Within PBEsol at r²SCAN's lattice, a complex of an Al substitutional on Zn and the O self-interstitial in ZnGaInO4 (space group P2/m, No. 10) (Ga and Zn ordered in rows, charge +1, C1 symmetry) is found to have a bond length O-O (at the defect) of 1.447 Å and a mean distance from Al to 4 O neighbours (for the defect's Al) of 1.841 Å. A complex of the O self-interstitial and the O self-interstitial in m-HfO2 (charge -2, C1 symmetry) was studied in RPBE at r²SCAN's lattice, where its bond length O-O (at the defect) equals 1.450 Å. Within r²SCAN+rVV10, an O atom (bonded to O, and to Ru of the surface; one of 2 alike) of intact adsorbed O3 on 1 ML H(fcc)/Ru(0001) (coverage 0.99 per nm²) (remark: at best metastable, as a reacted form is lower; a bond of the surface opens) is found to have a bond length O-O of 1.42 Å, a bond length O-Ru (to the surface) of 2.02 Å and a height above the adsorbate-free surface's top heavy atom of 2.0 Å. An O atom (in C4H10AlO4; bonded to O and Al) of the adsorbed product of the step O-AlMe(OiPr)* + O3 → O-Al(OiPr)(OOOMe)* (earlier: AlMe2(OiPr) monomer binds at O-H and loses Me as CH4) on α-cristobalite SiO2(101) surface with 4.9 single silanol groups per nm² (coverage 0.61 per nm²) was studied in r²SCAN+rVV10 (remark: the product may have lower forms), where its bond length O-O equals 1.41 Å, its bond length O-Al equals 1.79 Å and its height above the adsorbate-free surface's top heavy atom equals 2.3 Å.